First-principles data

| Formula | Symmetry | System | expt. | Method | Remark | Result |
|---|---|---|---|---|---|---|
| Cd2P3Cl | C2/c, monoclinic | (001) slab, 3.8 Å slab | - | DFT-PBEsol | - | ionisation energy 5.0 eV |
| YCl | - | freestanding sheet | - | DFT-r2SCAN | - | a-axis length 3.752 angstrom; out-of-plane distance between the outermost atoms 6.316 angstrom |
| Mo3S4Se2 | - | neutral S vacancy (site 2 of 4) in a sheet, 27-atom cell | - | DFT (LDA) | - | CBM depth below vacuum 4.7 eV |
| InGaAs2 | P3m1, trigonal | neutral In-on-Ga antisite, 36-atom host supercell, chemical potentials taken from the elemental phases | - | PET-OMat-S (machine-learned potential) | - | ΔEf 0.1 eV |
| RhPb2 | I4/mcm, tetragonal | (101) slab, 11.0 Å slab | - | PET-OMAD-S (machine-learned potential) | - | surface energy σ 0.7 J/m2 |
| Ca4Te3Se | Pm-3m, cubic | - | - | DFT-PBEsol | - | a-axis length 6.206 angstrom |
| GeSi3C3Sn | P3m1, trigonal | - | - | DFT (LDA) | - | density of electronic states g(E) within roughly 0.4 eV on either side of the Fermi level 0.144 states/eV per atom |
| HfSe2 | P-3m1, trigonal | Br substitutional on Se, 1-in-18 doping, with -3% equibiaxial strain parallel to (0001) | - | PET-MAD-S 1.6+D3(BJ) (machine-learned potential) | - | substitution energy E_sub -0.6 eV |
| PbTe | - | (001)-oriented slab, ~10 Å thick, outermost Pb replaced by Cd | - | DFT-HSE06 | doubtful: this k-mesh is coarse for a metal | work function Φ 5.6 eV |
| wurtzite InP | - | (10-10) slab, 14.5 Å slab | InP (F-43m): surface energy 0.86 J/m² ((110) face, fracture surface energy) | PET-MAD-S 1.6 (machine-learned potential) | - | surface energy σ 0.6 J/m2 |
| Cs2Pb2BrCl5 | I4/mmm, tetragonal | - | - | r2SCAN+D3(BJ) | doubtful: it includes the strain energy of another functional's geometry | heat of formation -1.8 eV atom⁻¹ |
| Pb3SSe2 | P-3m1, trigonal | (11-20) slab, 4.3 Å slab | - | MACE-MPA-0 (machine-learned potential) | - | surface energy σ 0.2 J/m2 |
| La2CoRuO6 | P21/c, monoclinic | (010) slab, 8.6 Å slab | - | DFT-PBE | - | magnetization M 0.5 μB per atom |
| Cd2TeS | P4/mmm, tetragonal | - | - | DFT-PBE | - | density of electronic states g(E) within roughly 0.4 eV on either side of the Fermi level 0.225 states/eV per atom |
| VSnSe4 | C2/m | - | - | PBE+D3(BJ) | - | density of electronic states g(E) within roughly 0.2 eV on either side of the Fermi level 0.588 states/eV per atom; spin polarization near the Fermi level 40.76 %; maximum local spin moment 0.941 μB |
| Zn2SSe | P3m1, trigonal | (11-20) slab, 5.8 Å slab | - | BLYP+D3 | - | CBM depth below vacuum 2.8 eV |
| Sb2STe2 | R3m, rhombohedral | - | - | PET-OMAD-S+D3(BJ) (machine-learned potential) | - | wavenumber of the lowest-lying optical phonon at the Brillouin zone centre (negative if imaginary) 57.14 cm-1 |
| ZrSnS3Se | P3m1, trigonal | In substitutional on Sn, sublattice concentration 1/4 | - | PBE+D3(BJ) | - | substitution energy E_sub 0.7 eV |
| PtS2 | P-3m1, trigonal | freestanding sheet, layer count 1 | - | optB88-vdW | - | energy of cleavage 0.5 J/m2 |
| CuScSe2 | I-42d, tetragonal | (110) slab, 8.0 Å slab | - | DFT-PBEsol | - | mean nearest-neighbour distance 2.398 angstrom; z_max − z_min of the slab's atomic positions 5.700 angstrom; minimum interatomic distance 2.328 angstrom |
| NbSe2 | P63/mmc, hexagonal | freestanding sheet, layer count 3 | - | DFT-PBE | - | density of electronic states g(E) within roughly 0.2 eV on either side of the Fermi level 0.863 states/eV per atom |
| InGa3Se3S | P3m1 | Cd substituting for Ga (site 1 of 3), 3.7% Cd | - | PBE+D3(BJ) | - | a-axis length 3.807 angstrom; unit-cell parameter c 15.81 angstrom; average bond length at the dopant site (4 nearest neighbors) 2.612 angstrom; change in average atomic volume 0.108 % |
| ZnPtAs2 | R3m, rhombohedral | (11-20) slab, 8.0 Å slab | - | DFT-PBE | - | work function Φ 4.6 eV |
| W4MoS10 | Cm, monoclinic | freestanding sheet, layer count 1 | - | HSE06+D3(BJ)-ATM | - | ionisation energy 6.2 eV |
| Zr4NbN5 | C2/m, monoclinic | - | - | DFT-PBE | - | density of electronic states g(E) within roughly 0.4 eV on either side of the Fermi level 0.351 states/eV per atom |
| Tl3AsSe3 | R3m, rhombohedral | neutral vacancy on the As sublattice, 28-atom host supercell, chemical potentials taken from the elemental phases | - | DFT (LDA) | doubtful: it includes the strain energy of another functional's geometry | ΔEf 1.8 eV |
| PtMn | P4/mmm, tetragonal | - | - | DFT-PBEsol | not the ground state; doubtful: two programs disagree under PBEsol | heat of formation -0.2 eV atom⁻¹ |
| HfTiN2 | P4/mmm, tetragonal | (110) slab, 8.7 Å slab | - | PET-OMAD-S (machine-learned potential) | - | surface energy σ 1.3 J/m2 |
| LiNO3 | R-3c, rhombohedral | Co substitutional on Li, sublattice concentration 1/8 | - | DFT-PBEsol | - | calculated E_gap (HOMO-LUMO) 0.609 eV |
| GeSi2 | Imm2, orthorhombic | (010) slab, 11.7 Å slab, dangling bonds saturated with H | - | DFT (LDA) | - | CBM depth below vacuum 3.8 eV |
| fcc Ir | Fm-3m | (001) surface, 5.8 Å film | - | PBE+rVV10L | doubtful: it includes the strain energy of another functional's geometry | surface energy σ 3.3 J/m2 |
| NbMoN2 | P-6m2, hexagonal | - | - | DFT-PBEsol | - | volume per atom 10 Å³/atom |